Calculated properties

With PBEsol+D3, we obtain for K2CsSbO4 (I-4) a cell volume per atom of 21.6 Å3/atom.
With HSE06, we obtain for monoclinic HgSbO₂I (P2₁/m, no. 11) (remark: doubtful: it relaxed to a cell whose proportions differ from the given one's by over 8%) a cell volume per atom of 25.8 Å3/atom.